According to DFT-r2SCAN, PtAuSb (C2/m) has an interband ε2 (0.5 eV) of 89, an interband ε2 (0.75 eV) of 67, an interband ε2 (1 eV) of 52, an interband ε2 (1.25 eV) of 38, an interband ε2 (1.5 eV) of 28 and an interband ε2 (2 eV) of 22.
At the DFT-r2SCAN level, Y6RuIr5 (Immm) shows an interband ε2 (3 eV) of 7.8 and an interband ε2 (5 eV) of 13.
According to DFT-r2SCAN, Au14ZnGa (Cmmm) has an interband ε2 (3 eV) of 8.6 and an interband ε2 (5 eV) of 4.7.
According to DFT-r2SCAN, NbVCrMn (F-43m) has an interband ε2 (3 eV) of 27 and an interband ε2 (5 eV) of 15.
At the DFT-r2SCAN level, Y2MgZn4Ga3 (P-4m2) shows an interband ε2 (0.5 eV) of 61, an interband ε2 (0.75 eV) of 33, an interband ε2 (1 eV) of 25, an interband ε2 (1.25 eV) of 21, an interband ε2 (1.5 eV) of 25 and an interband ε2 (2 eV) of 21.
At the DFT-r2SCAN level, Mg7Ga (P-6m2) shows an interband ε2 (3 eV) of 3.6 and an interband ε2 (5 eV) of 0.65.
According to r2SCAN+rVV10, Ta2CSeS (P3m1) has an interband ε2 (3 eV) of 10 and an interband ε2 (5 eV) of 9.4.
According to DFT-r2SCAN, ZrPdAs (Pmmn) has an interband ε2 (0.5 eV) of 49, an interband ε2 (0.75 eV) of 32, an interband ε2 (1 eV) of 25, an interband ε2 (1.25 eV) of 23, an interband ε2 (1.5 eV) of 20 and an interband ε2 (2 eV) of 18.
At the DFT-r2SCAN level, Sc5HfAl6 (Immm) shows an interband ε2 (3 eV) of 13 and an interband ε2 (5 eV) of 5.0.
According to DFT-r2SCAN, Sr3Ga3Si2 (Cmcm) has an interband ε2 (3 eV) of 14 and an interband ε2 (5 eV) of 6.5.
At the DFT-r2SCAN level, Mg7Bi (P-6m2) shows an interband ε2 (0.5 eV) of 112, an interband ε2 (0.75 eV) of 104, an interband ε2 (1 eV) of 71, an interband ε2 (1.25 eV) of 53, an interband ε2 (1.5 eV) of 42 and an interband ε2 (2 eV) of 24.
According to DFT-r2SCAN, CrMnGaC (R3m) has an interband ε2 (3 eV) of 15 and an interband ε2 (5 eV) of 14.
According to DFT-r2SCAN, BaPdPtAl5 (Imm2) has an interband ε2 (0.5 eV) of 36, an interband ε2 (0.75 eV) of 36, an interband ε2 (1 eV) of 36, an interband ε2 (1.25 eV) of 28, an interband ε2 (1.5 eV) of 21 and an interband ε2 (2 eV) of 15.
According to DFT-r2SCAN, BaAu11Ge (C2/m) has an interband ε2 (3 eV) of 9.0 and an interband ε2 (5 eV) of 5.4.
According to DFT-r2SCAN, Hf2TiPd2Al5 (P4/mbm) has an interband ε2 (3 eV) of 14 and an interband ε2 (5 eV) of 11.
According to DFT-r2SCAN, Hf4GaSb (P4/mcc) has an interband ε2 (0.5 eV) of 46, an interband ε2 (0.75 eV) of 34, an interband ε2 (1 eV) of 28, an interband ε2 (1.25 eV) of 19, an interband ε2 (1.5 eV) of 18 and an interband ε2 (2 eV) of 17.
At the DFT-r2SCAN level, Hf3Si (Pm-3n) shows an interband ε2 (3 eV) of 13 and an interband ε2 (5 eV) of 8.7.
According to DFT-r2SCAN, ZrBe13 (Fm-3c) has an interband ε2 (0.5 eV) of 81, an interband ε2 (0.75 eV) of 40, an interband ε2 (1 eV) of 13, an interband ε2 (1.25 eV) of 9.6, an interband ε2 (1.5 eV) of 12 and an interband ε2 (2 eV) of 16.
At the DFT-r2SCAN level, Ba2RhPd3Ge4 (P-4m2) shows an interband ε2 (3 eV) of 6.1 and an interband ε2 (5 eV) of 7.7.
At the DFT-r2SCAN level, Nb4CoGe (P4/mcc) shows an interband ε2 (3 eV) of 21 and an interband ε2 (5 eV) of 12.
At the DFT-r2SCAN level, VCrRuAl (F-43m) shows an interband ε2 (0.5 eV) of 41, an interband ε2 (0.75 eV) of 16, an interband ε2 (1 eV) of 12, an interband ε2 (1.25 eV) of 16, an interband ε2 (1.5 eV) of 25 and an interband ε2 (2 eV) of 21.
At the DFT-r2SCAN level, ordered In0.25Ga0.625Al0.125 (P-1) shows an interband ε2 (3 eV) of 9.9 and an interband ε2 (5 eV) of 1.6.
At the DFT-r2SCAN level, Y3Ge2Se (Immm) shows an interband ε2 (3 eV) of 7.6 and an interband ε2 (5 eV) of 7.5.
According to DFT-r2SCAN, YRu4B4 (I4_1/acd) has an interband ε2 (0.5 eV) of 35, an interband ε2 (0.75 eV) of 21, an interband ε2 (1 eV) of 29, an interband ε2 (1.25 eV) of 35, an interband ε2 (1.5 eV) of 31 and an interband ε2 (2 eV) of 28.
According to DFT-r2SCAN, CaCu2In3 (P6/mmm) has an interband ε2 (0.5 eV) of 18, an interband ε2 (0.75 eV) of 19, an interband ε2 (1 eV) of 41, an interband ε2 (1.25 eV) of 51, an interband ε2 (1.5 eV) of 28 and an interband ε2 (2 eV) of 18.
According to DFT-r2SCAN, V2PdN (R3m) has an interband ε2 (3 eV) of 14 and an interband ε2 (5 eV) of 8.0.
According to r2SCAN+rVV10, Ba2RhZnN (P21/m) has an interband ε2 (0.5 eV) of 16, an interband ε2 (0.75 eV) of 11, an interband ε2 (1 eV) of 8.5, an interband ε2 (1.25 eV) of 10, an interband ε2 (1.5 eV) of 17 and an interband ε2 (2 eV) of 11.
According to DFT-r2SCAN, BaAg2Sn (R-3m) has an interband ε2 (0.5 eV) of 15, an interband ε2 (0.75 eV) of 35, an interband ε2 (1 eV) of 21, an interband ε2 (1.25 eV) of 18, an interband ε2 (1.5 eV) of 17 and an interband ε2 (2 eV) of 12.
According to r2SCAN+rVV10, ZnIn6Sb2 (P-62m) has an interband ε2 (0.5 eV) of 106, an interband ε2 (0.75 eV) of 99, an interband ε2 (1 eV) of 75, an interband ε2 (1.25 eV) of 60, an interband ε2 (1.5 eV) of 57 and an interband ε2 (2 eV) of 35.
According to DFT-r2SCAN, Zr4GaSnN2 (P-6m2) has an interband ε2 (0.5 eV) of 50, an interband ε2 (0.75 eV) of 36, an interband ε2 (1 eV) of 30, an interband ε2 (1.25 eV) of 23, an interband ε2 (1.5 eV) of 19 and an interband ε2 (2 eV) of 21.
At the r2SCAN+rVV10 level, BaAg2SnTe4 (I222) shows an interband ε2 (0.5 eV) of 0.92, an interband ε2 (0.75 eV) of 0.71, an interband ε2 (1 eV) of 0.83, an interband ε2 (1.25 eV) of 1.2, an interband ε2 (1.5 eV) of 2.0 and an interband ε2 (2 eV) of 4.2.
According to DFT-r2SCAN, La4AgAl3 (P4/mmm) has an interband ε2 (0.5 eV) of 31, an interband ε2 (0.75 eV) of 39, an interband ε2 (1 eV) of 33, an interband ε2 (1.25 eV) of 42, an interband ε2 (1.5 eV) of 35 and an interband ε2 (2 eV) of 23.